With HSE06 hybrid DFT, we obtain for Mn on Ga's site next to S on N's site in wurtzite GaN (P63mc) (charge +1, spin 2, about Cs symmetry, nucleus: Ga with 4 N at 1.93 to 1.96 Å, 3.28 Å from the atom with the most spin, mean of 2 alike) a nuclear quadrupole coupling constant (NQCC) of gallium-69 of -5.92 MHz, a quadrupolar asymmetry parameter ηQ of 0.27, a spin-up minus spin-down electron count in the atom's Voronoi cell of 0.011 electrons, a s-orbital spin population in the atom's PAW sphere of 0.004 electrons, a Np↑ − Np↓ in the atom's PAW sphere of 0.006 electrons and a d-orbital spin population in the atom's PAW sphere of 0.002 electrons. Calculations on Li on Ga's site next to Li on Ga's site in beta-Ga2O3 (C2/m) (charge -1, spin 1/2, on the Ga site with 4 O at a mean 1.84 Å and the Ga site with 4 O at a mean 1.84 Å, about C2 symmetry, nucleus: Ga with 4 O at 1.83 to 1.86 Å, 1.84 Å from the atom with the most spin, mean of 2 alike) with r²SCAN on HSE06 geometries yield a nuclear quadrupole coupling constant (NQCC) of gallium-69 of -14.3 MHz and a spin-up minus spin-down electron count in the atom's Voronoi cell of -0.004 electrons.